crystal  symmetry  functional  shear modulus [GPa]  Young's modulus [GPa]
CuInAl₄S₈  F4̄3m, cubic  r2SCAN  44  114
Ti₄CN  P2₁/c, monoclinic  r²SCAN+rVV10  129  322
Y₅Sb₄S  I4/m, tetragonal  r²SCAN+rVV10  45  110
NbV₂P  Cmcm, orthorhombic  r2SCAN  114  290